1. O vacancy near the amorphous Al₂O₃/amorphous InGa₃Zn₂O₈ interface, 2.3 Å into the amorphous InGa3Zn2O8 from interface 2, total charge +1, reaction: H in the O vacancy → the vacancy + H on a nearby anion: r²SCAN (remark: one path at one site in one model; the products have a lower arrangement; only H's modes are counted; not checked against measurements) zero-point correction to the forward barrier (with hydrogen) -0.080 eV, zero-point correction to the forward barrier (with deuterium) -0.056 eV, zero-point correction to the reverse barrier (with hydrogen) -0.206 eV, zero-point correction to the reverse barrier (with deuterium) -0.146 eV, zero-point correction to the reaction energy (with hydrogen) 0.126 eV, zero-point correction to the reaction energy (with deuterium) 0.089 eV
2. cubic boron arsenide in F4̄3m, phosphorus on the arsenic site, neutral, 1e20 defects/cm³: r2SCAN + T-matrix and Boltzmann transport (remark: this method missed its lab check) mean phonon-defect scattering rate from the mass change alone (1.5 THz) 0.074 ns⁻¹, mean phonon-defect scattering rate from the mass change alone (2 THz) 0.23 ns⁻¹, mean phonon-defect scattering rate from the mass change alone (3 THz) 1.2 ns⁻¹, mean phonon-defect scattering rate from the mass change alone (4 THz) 4.5 ns⁻¹, mean phonon-defect scattering rate from the mass change alone (6 THz) 32 ns⁻¹, mean phonon-defect scattering rate from the mass change alone (8 THz) 50 ns⁻¹
3. Si substituting for Co at the Σ11 (113)[1-10] symmetric tilt grain boundary in fluorite CoSi2, 1.07 solute atoms per nm²: PBEsol (remark: not checked against measurements; the solute's site lies off the boundary plane) segregation energy from the same sort of site in bulk CoSi2 (negative if bound) (most stable site) 0.02 eV
4. amorphous oxide of In and Zn in the atomic ratio 1:5, O atom (bonded to 1 In and 3 Zn; 3.93 Å from the defect) at an O vacancy (charge +2; the missing O was bonded to 4 Zn; nearest metals Zn at 2.1 Å, Zn at 2.5 Å, Zn at 2.6 Å, Zn at 2.7 Å and Zn at 3.7 Å): HSE06 on r2SCAN geometries (remark: such values missed their lab check; a learned potential made the glass; includes a lasting rearrangement of the glass) quadrupole coupling C_Q of ¹⁷O 5.91 MHz
5. 2H-tungsten disulfide, oxygen on the sulfur site, with the pure elements as reservoirs: HSE06 (remark: not checked against measurements) formation energy with Fermi level in mid gap -1.11 eV, most stable charge with Fermi level in mid gap 0.00 e, formation energy with Fermi level at valence band top (charge 0) -1.11 eV
6. hcp Co in P63/mmc, H migration by the interstitial mechanism, path: the lowest for long-range travel: RPBE migration barrier 0.52 eV
7. electron-induced ion-pair dissociation of gaseous LaCl₃(NH₃) into NH₃⁺ and LaCl₃⁻: PBE0-D3(BJ)//ωB97X-D3(BJ) (remark: not checked against measurements) thermochemical threshold energy at 0 K 9.78 eV
8. a 3-atom Rh cluster on bare InP(110), lowest form found, including any reaction with the surface: PBEsol (remark: the same calculation in r2SCAN+rVV10 missed its lab check; an atom lies within the surface; it reacts with the surface, and a lower structure may well be missing) binding energy per atom against isolated adatoms (positive if bound) 1.05 eV, energy per atom relative to the bulk metal 0.30 eV, binding energy per atom against free atoms (positive if bound) 6.38 eV
9. a-SiO₂/a-InGaZnO₄ stack, O atom (bonded to 1 H at 1.01 Å, 1 Ga at 1.90 Å and 1 In at 2.17 Å; bonded to the added H; 6.8 Å into the amorphous InGaZnO4 from the interface) at an O vacancy with added H (charge +3; 6.3 Å into the amorphous InGaZnO4 from the interface) in a stack: HSE06 (remark: one small model of the interface; includes a wider rearrangement of the stack; atoms move off their sites; the passivant doesn't stay bonded at the defect) intrinsic-atomic-orbital (IAO) charge of O (ground state) -0.78 e
10. Ta impurity at the bcc Mo Σ5 (310)[001] symmetric tilt GB, substituting for Mo, 3.19 solute atoms per nm²: r²SCAN (remark: the solute's site lies off the boundary plane) shortest Ta-Mo distance 2.68 Å, Bader charge of the Ta solute 0.62 e, expansion normal to the boundary, relative to the clean one 0.06 Å
11. single He atom interacting with a free-standing graphene sheet with one C vacancy, at the transition state for passing through: r2SCAN+rVV10 harmonic wavenumber of the guest with the sheet held still (highest mode) 1493 cm-1, harmonic wavenumber of the guest with the sheet held still (2nd highest mode) 781 cm-1, imaginary wavenumber along the path with the sheet held still 323 cm-1
12. amorphous In-Ga oxide (In:Ga = 1:5), In atom (with a share of the trapped electrons; neighbours O at 2.14, 2.26, 2.36 and 2.56 Å; nearest metal Ga at 2.58 Å; 4.13 Å from the defect) at interstitial H (charge -1; as a hydroxyl; nearest metals Ga at 2.6 Å, Ga at 2.6 Å, Ga at 2.7 Å, Ga at 2.8 Å and Ga at 2.8 Å): r²SCAN (remark: not checked against measurements; a learned potential made the glass; metals trap two of the electrons, and in HSE06 such forms are almost never as stable as charge +1; includes a lasting rearrangement of the glass; without the cell's charged background, about 0.2 eV higher per unit of positive charge; with the core hole its sign may differ) initial-state In 1s binding-energy shift (relative to its element's mean in the defect-free film) 0.34 eV, initial-state In 1s binding-energy shift (relative to the same atom without the defect) 0.02 eV